Relaxed structures from a DFT study of the reaction Si2Cl6* → 2 SiCl3* on Ni-terminated δ-Ni2Si(100) (axes b < a < c) precovered with 1.9 PF3 per nm²

They can include metastable forms and reference structures, such as a clean host or a free molecule. Learned potentials proposed many of the starting structures, and made any amorphous part.

A slab (F6Ni48P2Si24), relaxed in rev-vdW-DF2 with the first 32 atoms held:
80
Lattice="10.2355 0 0 -0.551 10.2207 0 0 0 25" pbc="T T F"
Ni 0.311 1.679 6
Ni 7.85 4.234 6
Ni 5.154 6.789 6
Ni 2.457 9.344 6
Ni 4.737 0.949 6.646
Ni 2.041 3.504 6.646
Ni 9.58 6.059 6.646
Ni 6.883 8.614 6.646
Si 9.008 0.055 6.872
Si 6.311 2.61 6.872
Si 3.615 5.165 6.872
Si 0.918 7.72 6.872
Si 2.542 1.332 7.232
Si -0.155 3.887 7.232
Si 7.384 6.443 7.232
Si 4.687 8.998 7.232
Ni 8.507 2.226 7.459
Ni 5.81 4.782 7.459
Ni 3.114 7.337 7.459
Ni 0.417 9.892 7.459
Ni 6.777 0.401 8.104
Ni 4.081 2.956 8.104
Ni 1.384 5.511 8.104
Ni 8.923 8.067 8.104
Ni 0.762 2.154 8.508
Ni 8.3 4.709 8.508
Ni 5.604 7.264 8.508
Ni 2.907 9.819 8.508
Ni 9.268 0.329 9.154
Ni 6.571 2.884 9.154
Ni 3.874 5.439 9.154
Ni 1.178 7.994 9.154
Si 4.992 1.226 9.317
Si 2.298 3.775 9.338
Si 9.842 6.328 9.318
Si 7.144 8.89 9.322
Si 8.727 2.456 9.796
Si 6.035 5.021 9.787
Si 3.341 7.574 9.786
Si 0.635 10.124 9.796
Ni 2.771 1.578 9.918
Ni 0.078 4.13 9.919
Ni 7.618 6.687 9.909
Ni 4.92 9.244 9.911
Ni 4.489 3.411 10.537
Ni 1.817 5.943 10.537
Ni 7.173 0.832 10.575
Ni 9.331 8.486 10.575
Ni 0.347 1.715 11.041
Ni 7.883 4.266 11.052
Ni 5.194 6.831 11.052
Ni 2.488 9.381 11.051
Ni 4.711 0.927 11.534
Ni 9.557 6.03 11.536
Ni 6.869 8.599 11.543
Ni 2.016 3.478 11.569
Si 2.522 1.31 12.245
Ni 8.486 2.193 12.231
Si 6.244 2.545 12.198
Si -0.176 3.867 12.247
Ni 5.782 4.759 12.233
Si 7.371 6.429 12.223
Ni 3.093 7.309 12.23
Si 0.858 7.651 12.182
Si 4.675 8.985 12.225
Ni 0.386 9.869 12.235
Si 8.382 10.194 12.249
Si 3.542 5.089 12.279
Ni 4.044 2.911 12.884
Ni 1.339 5.475 12.883
Ni 6.73 0.377 12.966
Ni 8.903 8.015 12.967
P 6.503 0.47 15.023
P 9.024 7.822 15.03
F 5.153 1.068 15.592
F 0.051 7.085 15.638
F 7.916 7.021 15.819
F 7.501 1.326 15.895
F 9.065 9.108 15.946
F 5.98 9.367 15.885
